Be2Cl3H2P in #5
functional: LDA
depth of absorption at 30.4 nm by TDDFT: 283.9 nm
depth of absorption at 58.4 nm by TDDFT: 14.7 nm
reflectance at 30.4 nm by TDDFT: 0.26 %
reflectance at 58.4 nm by TDDFT: 8.2 %
depth of absorption at 30.4 nm over that at 58.4 nm: 19.4

Os2Zr in #227
functional: LDA
depth of absorption at 30.4 nm by TDDFT: 11.4 nm
depth of absorption at 58.4 nm by TDDFT: 6.5 nm
reflectance at 30.4 nm by TDDFT: 2.32 %
reflectance at 58.4 nm by TDDFT: 27.3 %

Ru2NbAl in Fm-3m
functional: r²SCAN
depth of absorption at 30.4 nm by TDDFT: 12.9 nm
depth of absorption at 58.4 nm by TDDFT: 7.0 nm
reflectance at 30.4 nm by TDDFT: 1.94 %
reflectance at 58.4 nm by TDDFT: 23.4 %

ClMg2P in #166
functional: LDA
depth of absorption at 30.4 nm by TDDFT: 536.2 nm
depth of absorption at 58.4 nm by TDDFT: 31.0 nm
reflectance at 30.4 nm by TDDFT: 0.10 %
reflectance at 58.4 nm by TDDFT: 3.4 %
depth of absorption at 30.4 nm over that at 58.4 nm: 17.3

Cl6PRb in #166
functional: LDA
depth of absorption at 30.4 nm by TDDFT: 135.0 nm
depth of absorption at 58.4 nm by TDDFT: 9.2 nm
reflectance at 30.4 nm by TDDFT: 0.46 %
reflectance at 58.4 nm by TDDFT: 11.4 %
depth of absorption at 30.4 nm over that at 58.4 nm: 14.7

Cl6Li2Po in #162
functional: LDA
depth of absorption at 30.4 nm by TDDFT: 178.2 nm
depth of absorption at 58.4 nm by TDDFT: 13.1 nm
reflectance at 30.4 nm by TDDFT: 0.22 %
reflectance at 58.4 nm by TDDFT: 8.4 %
depth of absorption at 30.4 nm over that at 58.4 nm: 13.6

Cl6RaSe in #166
functional: LDA
depth of absorption at 30.4 nm by TDDFT: 191.8 nm
depth of absorption at 58.4 nm by TDDFT: 8.8 nm
reflectance at 30.4 nm by TDDFT: 0.38 %
reflectance at 58.4 nm by TDDFT: 14.5 %
depth of absorption at 30.4 nm over that at 58.4 nm: 21.9

BRu3Ti in #221
functional: r²SCAN
depth of absorption at 30.4 nm by TDDFT: 10.9 nm
depth of absorption at 58.4 nm by TDDFT: 5.7 nm
reflectance at 30.4 nm by TDDFT: 1.26 %
reflectance at 58.4 nm by TDDFT: 26.1 %

AlB2-type B2Sc
functional: LDA
depth of absorption at 30.4 nm by TDDFT: 7.3 nm
depth of absorption at 58.4 nm by TDDFT: 14.3 nm
reflectance at 30.4 nm by TDDFT: 4.9 %
reflectance at 58.4 nm by TDDFT: 14.2 %

K2WCl6 in I4/mmm
functional: LDA
depth of absorption at 30.4 nm by TDDFT: 50.0 nm
depth of absorption at 58.4 nm by TDDFT: 9.4 nm
reflectance at 30.4 nm by TDDFT: 0.39 %
reflectance at 58.4 nm by TDDFT: 8.4 %
depth of absorption at 30.4 nm over that at 58.4 nm: 5.3

rocksalt HLi
functional: r²SCAN
depth of absorption at 30.4 nm by TDDFT: 411.0 nm
depth of absorption at 58.4 nm by TDDFT: 90.9 nm
reflectance at 30.4 nm by TDDFT: 0.04 %
reflectance at 58.4 nm by TDDFT: 1.9 %
depth of absorption at 30.4 nm over that at 58.4 nm: 4.5

EuCl9 in R-3
functional: LDA
depth of absorption at 30.4 nm by TDDFT: 95.6 nm
depth of absorption at 58.4 nm by TDDFT: 11.0 nm
reflectance at 30.4 nm by TDDFT: 0.38 %
reflectance at 58.4 nm by TDDFT: 7.3 %
depth of absorption at 30.4 nm over that at 58.4 nm: 8.7

Na3As-type Li3P
functional: LDA
depth of absorption at 30.4 nm by TDDFT: 809.9 nm
depth of absorption at 58.4 nm by TDDFT: 57.9 nm
reflectance at 30.4 nm by TDDFT: 0.03 %
reflectance at 58.4 nm by TDDFT: 2.3 %
depth of absorption at 30.4 nm over that at 58.4 nm: 14.0

AgCeCl6Rb2 in #225
functional: LDA
depth of absorption at 30.4 nm by TDDFT: 56.6 nm
depth of absorption at 58.4 nm by TDDFT: 10.2 nm
reflectance at 30.4 nm by TDDFT: 0.49 %
reflectance at 58.4 nm by TDDFT: 6.2 %
depth of absorption at 30.4 nm over that at 58.4 nm: 5.6

AmCl3Cs in #127
functional: LDA
depth of absorption at 30.4 nm by TDDFT: 46.9 nm
depth of absorption at 58.4 nm by TDDFT: 14.5 nm
reflectance at 30.4 nm by TDDFT: 0.43 %
reflectance at 58.4 nm by TDDFT: 3.9 %
depth of absorption at 30.4 nm over that at 58.4 nm: 3.2

MgTcB4 in Cmmm
functional: LDA
depth of absorption at 30.4 nm by TDDFT: 28.9 nm
depth of absorption at 58.4 nm by TDDFT: 10.3 nm
reflectance at 30.4 nm by TDDFT: 0.44 %
reflectance at 58.4 nm by TDDFT: 25.3 %